| Compound | Symmetry | System | lab value | Method | Result |
|---|---|---|---|---|---|
| YPtCd | I4mm | (110) surface, 7.8 Å film | - | DFT (PBEsol) | average DOS within approximately ±0.2 eV of the Fermi level 0.642 states/eV per atom |
| YTh3P8 | Pm | substitutional Se impurity at the P site (SeP) (site 7 of 8), 1-in-16 replacement | - | DFT (PBEsol) | average DOS within approximately ±0.4 eV of the Fermi level 0.255 states/eV per atom |
| SC16 GaAs | - | (110) surface plane, 9.7 Å slab | GaAs (zinc-blende, F-43m): surface energy 0.86 J/m² ((110) face) | PET-OMAD-S+D3(BJ) (machine-learned potential) | surface energy γ 1.05 J/m^2 |
| NbWS2Te2 | P-6m2 | neutral native Te interstitial (Te_i), 24-atom supercell | - | rev-vdW-DF2 | average DOS within approximately ±0.4 eV of the Fermi level 0.425 states/eV per atom |